DFT results

Task: estimate the r2SCAN+rVV10 result for Ta32Se5S8 (Imm2).
Answer: heat of formation -0.53 eV/atom

Q: What does r2SCAN give for Hf3AsN3 (P-31m)?
A: The atomic volume is 15.9 Å3/atom.

Q: What does r2SCAN with independent particles and r2SCANh's gap, at long wavelengths give for PtCa8Ge15O40 (P2) (gap: own, wavelength: 589, thickness: 500)?
A: The independent-particle refractive index in the long-wavelength limit is 1.89 and the static birefringence Δn (IPA) is 0.078.

Q: What does r2SCAN give for Ta4Ti6Sc6C15 (Im-3m) (remark: the magnetic order is undecided)?
A: The total magnetic moment per atom is 0.03 μB/atom.

Task: estimate the r2SCAN+rVV10 result for In4Sb3As (P-43m).
Answer: total magnetic moment per atom 0.00 μB/atom

Task: estimate the r2SCAN, with HSE06's ε∞ result for M-type GdTaO4 (C2/c).
Answer: static dielectric constant ε_0 19.3

Q: What does HSE06 give for CuGe2N3 (Cmc21)?
A: The calculated minimum direct band gap is 1.69 eV and the calculated band gap with SOC is 1.48 eV.

Q: What does r2SCAN+rVV10 give for Zr3C2 (R-3m)?
A: The total magnetic moment per atom is 0.00 μB/atom.

Task: estimate the PBEsol result for Ni23Fe24Y (Fmmm).
Answer: largest atomic magnetic moment 2.56 μB, saturation magnetization 1.64 T, absolute value of the spin polarization at E_F 31 % and lowest energy among non-FM spin configurations, referenced to FM 60 meV per magnetic atom

Task: estimate the HSEsol result for BiCs20As3S16F8 (Cm).
Answer: heat of formation -1.52 eV/atom

Q: What does an optimally tuned hybrid (PBE-based) give for Ga2CuLi4SbS8 (Pc)?
A: The optimally tuned short-range exact-exchange fraction is 34.5 % and the WF spread Ω for the orbital used to tune the hybrid is 1.82 Å².

Task: estimate the HSEsol result for Ga3ZnLiAs4 (P-42m).
Answer: atomic volume 20.5 Å3/atom

Task: estimate the r2SCAN result for La2O4 (P21/c).
Answer: heat of formation -3.11 eV/atom

Task: estimate the RPBE result for the (114) surface of LaPd6Sn (P4/mmm) (remark: on (114), nearest to Pd).
Answer: activation barrier E_a for CO2(ads) dissociation calculated with the RPBE functional 1.19 eV, RPBE energy barrier for dissociative chemisorption of CO2(g) 0.49 eV and RPBE transition-state energy for CO2 dissociation 0.49 eV

Q: What does r2SCAN give for AlGaZnNi3 (P4mm)?
A: The bulk modulus B is 174 GPa.

Q: What does r2SCAN give for the Rh5Ge3 (11-20) surface (R-3m)?
A: The workfunction is 4.77 eV.

Q: What does r2SCAN give for Cr2Sc2C3 (C2/m)?
A: The atomic volume is 11.7 Å3/atom.

Task: estimate the PBEsol result for the Os2W3SiC (100) surface (Fd-3m).
Answer: workfunction 4.35 eV

Q: What does r2SCAN give for the Cd8K16OTe15 (010) surface (Pmn21) (remark: on (010), next to K and O)?
A: The r²SCAN barrier height E_b for dissociative chemisorption of gaseous H2 is 0.01 eV, the activation barrier E_a for H2(ads) dissociation calculated with the r2SCAN functional is 0.14 eV, the DFT-r2SCAN transition-state energy for bond cleavage in H2 is 0.01 eV and the dissociative chemisorption energy of H2 with fragments on neighbouring sites at the r²SCAN level is -0.17 eV.

Q: What does r2SCAN give for NbRuCa2O6 (P21/c)?
A: The total magnetic moment per atom is 0.10 μB/atom.

Q: What does r2SCAN give for ScHf2Ti6N11 (Cm)?
A: The density is 6.33 g cm⁻³, the decomposition energy (negative if stable) is 47 meV per atom and the density of states at the Fermi level is 0.24 per eV per atom.

Q: What does HSE06 give for Sr5Li10Ge4SiO20 (P1)?
A: The calculated minimum direct band gap is 5.95 eV.

Q: What does an independent-particle absorption spectrum (r2SCAN, shifted to HSE06's gap) give for Na4Ga3Ge3O13H (R3c) (gap: HSE06, wavelength: 589, thickness: 500)?
A: The calculated energy of the absorption threshold above the fundamental gap is 0.24 eV, the refractive index n (λ = 589 nm) is 1.58 and the birefringence at 589 nm is 0.001.

Task: estimate the r2SCAN result for LaBa3H9 (P3m1).
Answer: total magnetic moment per atom 0.00 μB/atom

Q: What does PBEsol give for TaNbC (P3m1)?
A: The heat of formation is -0.60 eV/atom.

Q: What does r2SCAN give for Sn5Al3Be3Ir5Os3Ta8 (R3m)?
A: The heat of formation is -0.43 eV/atom.

Q: What does r2SCAN give for orthorhombic Y2Mo3O12 (Pbcn)?
A: The shear modulus is 16 GPa and the Young's modulus E is 41 GPa.

Task: estimate the r2SCAN+rVV10 result for PbCaS2 (P4/mmm).
Answer: atomic volume 24.8 Å3/atom

Task: estimate the r2SCAN result for GeAs2O7 (Pa-3).
Answer: heat of formation -1.31 eV/atom

Task: estimate the r2SCAN result for Ni2Fe3Mn3Zr4 (P-6m2).
Answer: density 7.33 g cm⁻³, decomposition energy (negative if stable) 51 meV per atom, E_coh per atom 4.85 eV/atom and density of states at the Fermi level 0.69 per eV per atom

Q: What does HSE06 with spin-orbit coupling give for Bi4Te3Se3 (R3m)?
A: The difference between the direct and fundamental band gaps (HSE06+SOC) is 0.00 eV and the decrease in the HSE06 bandgap on including SOC is 0.47 eV.

Task: estimate the r2SCAN result for RuPb2I6 (P-31m).
Answer: density 5.63 g cm⁻³ and E_coh per atom 2.64 eV/atom